When monoclinic LiMo₂O₄ (Cc, #9) is calculated with r²SCAN+U (remark: not an altermagnet), the current spin polarization P (maximized over direction) is 0.00 %, the largest altermagnetic splitting between spin-up and spin-down bands is 0.00 eV and the mean altermagnetic band splitting is 0.000 eV.

We ran r²SCAN+U on tetragonal V₃As₂O₉ (P4bm, #100) and found that its current spin polarization P (maximized over direction) is 0.00 %, its largest altermagnetic splitting between spin-up and spin-down bands is 0.00 eV, its mean altermagnetic band splitting is 0.000 eV and its energy of the lowest non-altermagnetic order relative to the lowest altermagnetic order is -0.7 meV per magnetic atom.

When tetragonal Gd₂Mo₂O₇ (I4₁/a, #88) is calculated with r²SCAN+U (remark: not an altermagnet), the current spin polarization P (maximized over direction) is 0.00 %, the largest altermagnetic splitting between spin-up and spin-down bands is 0.00 eV and the mean altermagnetic band splitting is 0.000 eV.

When monoclinic LaCu₂O₄ (C2/c, #15) is calculated with r²SCAN+U (remark: not an altermagnet, but too close in energy to one to be ranked), the current spin polarization P (maximized over direction) is 0.00 %, the largest altermagnetic splitting between spin-up and spin-down bands is 0.00 eV and the mean altermagnetic band splitting is 0.000 eV.

When tetragonal Cu₂BeO₃ (P-4m2, #115) is calculated with r²SCAN+U (remark: not an altermagnet), the current spin polarization P (maximized over direction) is 0.00 %, the largest altermagnetic splitting between spin-up and spin-down bands is 0.00 eV and the mean altermagnetic band splitting is 0.000 eV.

We ran r2SCAN meta-GGA on O'3-NaNiO₂ and found that its current spin polarization P (maximized over direction) is 0.00 %, its largest altermagnetic splitting between spin-up and spin-down bands is 0.00 eV and its mean altermagnetic band splitting is 0.000 eV.

When orthorhombic CuSiO₃ (Pmma, #51) is calculated with r2SCAN meta-GGA, the current spin polarization P (maximized over direction) is 0.00 %, the largest altermagnetic splitting between spin-up and spin-down bands is 0.00 eV, the mean altermagnetic band splitting is 0.000 eV and the energy of the lowest non-altermagnetic order relative to the lowest altermagnetic order is -0.6 meV per magnetic atom.

When tetragonal VI₃ (P4₂/m, #84) is calculated with r²SCAN+U+rVV10 (remark: not an altermagnet), the current spin polarization P (maximized over direction) is 0.00 %, the largest altermagnetic splitting between spin-up and spin-down bands is 0.00 eV and the mean altermagnetic band splitting is 0.000 eV.

We ran r2SCAN meta-GGA on orthorhombic PbCu₂O₃ (Cmme, #67) and found that its current spin polarization P (maximized over direction) is 0.00 %, its largest altermagnetic splitting between spin-up and spin-down bands is 0.00 eV, its mean altermagnetic band splitting is 0.000 eV and its energy of the lowest non-altermagnetic order relative to the lowest altermagnetic order is -8.4 meV per magnetic atom.

When CoRu (P63/mmc) is calculated with r2SCAN meta-GGA, the current spin polarization P (maximized over direction) is 0.00 %, the largest altermagnetic splitting between spin-up and spin-down bands is 0.51 eV, the mean altermagnetic band splitting is 0.067 eV and the energy of the lowest non-altermagnetic order relative to the lowest altermagnetic order is 5.6 meV per magnetic atom.

When orthorhombic FeSbAs (Pmn2₁, #31) is calculated with r2SCAN meta-GGA, the current spin polarization P (maximized over direction) is 9 %, the largest altermagnetic splitting between spin-up and spin-down bands is 0.39 eV, the mean altermagnetic band splitting is 0.064 eV and the energy of the lowest non-altermagnetic order relative to the lowest altermagnetic order is 6.1 meV per magnetic atom.

When cementite-type Co₃C is calculated with r2SCAN meta-GGA (remark: not an altermagnet), the current spin polarization P (maximized over direction) is 0.00 %, the largest altermagnetic splitting between spin-up and spin-down bands is 0.00 eV and the mean altermagnetic band splitting is 0.000 eV.

We ran r2SCAN meta-GGA on Gd5Ru2O12 (C2/m) (remark: not an altermagnet) and found that its current spin polarization P (maximized over direction) is 0.00 %, its largest altermagnetic splitting between spin-up and spin-down bands is 0.00 eV and its mean altermagnetic band splitting is 0.000 eV.

We ran r2SCAN meta-GGA on orthorhombic Mn₂ZnSb₂ (Amm2, #38) (remark: not an altermagnet) and found that its current spin polarization P (maximized over direction) is 0.00 %, its largest altermagnetic splitting between spin-up and spin-down bands is 0.00 eV and its mean altermagnetic band splitting is 0.000 eV.

We ran r2SCAN meta-GGA on LiSr2FeN2 (P42/mmc) (remark: not an altermagnet) and found that its current spin polarization P (maximized over direction) is 0.00 %, its largest altermagnetic splitting between spin-up and spin-down bands is 0.00 eV and its mean altermagnetic band splitting is 0.000 eV.

When monoclinic BaCeCl₅ (C2/c, #15) is calculated with r²SCAN+U (remark: not an altermagnet), the current spin polarization P (maximized over direction) is 0.00 %, the largest altermagnetic splitting between spin-up and spin-down bands is 0.00 eV and the mean altermagnetic band splitting is 0.000 eV.

When ScMo(BO3)2 (C2/c) is calculated with r2SCAN meta-GGA (remark: not an altermagnet), the current spin polarization P (maximized over direction) is 0.00 %, the largest altermagnetic splitting between spin-up and spin-down bands is 0.00 eV and the mean altermagnetic band splitting is 0.000 eV.

We ran r2SCAN meta-GGA on Co5Ga6 (Immm) (remark: not an altermagnet) and found that its current spin polarization P (maximized over direction) is 0.00 %, its largest altermagnetic splitting between spin-up and spin-down bands is 0.00 eV and its mean altermagnetic band splitting is 0.000 eV.

When tetragonal YCo (I4₁/amd, #141) is calculated with r2SCAN meta-GGA, the current spin polarization P (maximized over direction) is 9 %, the largest altermagnetic splitting between spin-up and spin-down bands is 1.72 eV, the mean altermagnetic band splitting is 0.278 eV and the energy of the lowest non-altermagnetic order relative to the lowest altermagnetic order is 41.4 meV per magnetic atom.

We ran r²SCAN+U on tetragonal TaMoO₄ (P-42₁m, #113) (remark: not an altermagnet) and found that its current spin polarization P (maximized over direction) is 0.00 %, its largest altermagnetic splitting between spin-up and spin-down bands is 0.00 eV and its mean altermagnetic band splitting is 0.000 eV.

We ran r2SCAN meta-GGA on tetragonal Mn₆Ni₅Cu₂₅ (P4/mmm, #123) and found that its current spin polarization P (maximized over direction) is 37 %, its largest altermagnetic splitting between spin-up and spin-down bands is 0.61 eV, its mean altermagnetic band splitting is 0.050 eV and its energy of the lowest non-altermagnetic order relative to the lowest altermagnetic order is 33.2 meV per magnetic atom.

When monoclinic CoSbO₄ (P2/c, #13) is calculated with r²SCAN+U (remark: not an altermagnet), the current spin polarization P (maximized over direction) is 0.00 %, the largest altermagnetic splitting between spin-up and spin-down bands is 0.00 eV and the mean altermagnetic band splitting is 0.000 eV.

We ran r²SCAN+U on MnGeO4 (I41md) (remark: not an altermagnet) and found that its current spin polarization P (maximized over direction) is 0.00 %, its largest altermagnetic splitting between spin-up and spin-down bands is 0.00 eV and its mean altermagnetic band splitting is 0.000 eV.

We ran r²SCAN+U on tetragonal CrTi₂O₆ (I4₁md, #109) (remark: not an altermagnet) and found that its current spin polarization P (maximized over direction) is 0.00 %, its largest altermagnetic splitting between spin-up and spin-down bands is 0.00 eV and its mean altermagnetic band splitting is 0.000 eV.